OSG (SiCOH) with one methyl group per Si atom (modeled as Si22C22O33H66), reaction Si-CH3 + HBr → Si-Br + CH4 of one molecule with one Si-CH3 bond, at one 1.85 Å bond picked for a low product, with the attacked Si bonded to 2 O and 2 C, and the leaving C to 3 H and 1 Si at angles of 111°, 111° and 112° to the bond, in the product / r2SCAN+rVV10 (remark: the glass is a bond-switching model) / Si(attacked)–Br(molecule) distance: 2.24 angstrom